Calculated properties

When a 2D sheet of HfSSe (at an in-plane biaxial strain of +2.4%) is calculated with DFT (PBEsol), the unit-cell edge length a is 3.754 Å and the geometric thickness (center to center of the outermost atoms) is 2.913 Å.